Calculated properties

Co(CH3N(CH3)CH2CHN(CH3)CH3)Cl2* → CoCl2* + CH3N(CH3)CH2CHN(CH3)CH3* on the Si-terminated CoSi2(111) surface
functional: rev-vdW-DF2
Co-N distance in the transition state (breaking bond): 3.53 Å
magnitude of the transition state's imaginary frequency (rigid slab): 105 cm-1
net Bader charge on the adsorbate in the transition state: -1.45 e
zero-point correction to the forward barrier: -0.06 eV